Computed values

With rMS-RPBEl, we obtain for the cubic Pd1 Ti1 Zn2(110) surface [F-43m] (6.5 Å film) an average DOS within approximately ±0.2 eV of the Fermi level of 0.822 states/eV per atom.
With PBEsol, we obtain for the tetragonal Ca2 Cu4 Mg1(101) surface [I4/mcm] (15.0 Å film) an average DOS within approximately ±0.2 eV of the Fermi level of 0.464 states/eV per atom.
Calculations on the monoclinic Ga1 La4 Sb1(100) surface [C2/c] (12.3 Å film) with r2SCAN+SOC yield an average DOS within approximately ±0.2 eV of the Fermi level of 1.116 states/eV per atom.
With WC, we obtain for a (110) film of GaGe2Bi (about 8 Å thick, with Sb for the outermost Bi) an average DOS within approximately ±0.2 eV of the Fermi level of 0.232 states/eV per atom.